* rock-salt ZrN [Fm-3m], (110) surface, 11.4 Å film: PBE density of states within about 0.2 eV of the Fermi level 0.424 states/eV per atom
* (010) TaW surface [No. 65], 18.5 Å thin film: WC density of states within about 0.2 eV of the Fermi level 0.802 states/eV per atom
* Au₂Ni₃Sn₂ [No. 12]: PBEsol density of states within about 0.2 eV of the Fermi level 0.676 states/eV per atom
* Co2Pd, (110) film, about 7 Å thick ({100} on the underlying cubic axes), with Ag for the outermost Pd: PBEsol density of states within about 0.2 eV of the Fermi level 0.892 states/eV per atom, spin polarisation near the Fermi level -64.92 %, largest spin moment on one atom 1.855 μB